Compound & Symmetry & Functional & Remark & Result \\
\hline
SnAu₂BaTe₂Se₂ & C2 & PBEsol & doubtful: it relaxed to a cell whose proportions differ from the given one's by over 8% & VRH shear modulus G 10.33 GPa; Young's modulus E in the Hill approximation 27.49 GPa; Hill-averaged Poisson ratio 0.330; longitudinal acoustic velocity (polycrystalline average) 2.372 km/s; polycrystalline shear wave velocity 1.194 km/s \\
Al₅PtRh₄ & P4/mmm & PET-MAD-S 1.6 (machine-learned potential) & - & VRH shear modulus G 80.20 GPa; Young's modulus E in the Hill approximation 208.4 GPa; single-crystal elastic constant C11 240.5 GPa; single-crystal elastic constant C12 136.2 GPa; single-crystal elastic constant C13 141.3 GPa; single-crystal elastic constant C33 236.7 GPa \\
HfCaSi₂O₇ & C2 & PBEsol & - & VRH shear modulus G 64.15 GPa; Young's modulus E in the Hill approximation 167.7 GPa; Hill-averaged Poisson ratio 0.307; longitudinal acoustic velocity (polycrystalline average) 6.963 km/s; polycrystalline shear wave velocity 3.674 km/s \\
La4InAgS8 & F-43m & PET-OMAD-S (machine-learned potential) & - & VRH shear modulus G 11.35 GPa; Young's modulus E in the Hill approximation 31.83 GPa; single-crystal elastic constant C11 75.95 GPa; single-crystal elastic constant C12 43.78 GPa; single-crystal elastic constant C44 8.96 GPa; frequency of the highest optical mode at Γ in the computed cell 312.2 1/cm \\